{"formula": "NbSiO4", "sg": "P1, #1", "xc": "r²SCAN", "formation energy [eV/atom]": -2.8}
{"formula": "Ga5As4P", "sg": "I-4m2, #119", "xc": "r²SCAN+rVV10", "formation energy [eV/atom]": -0.5}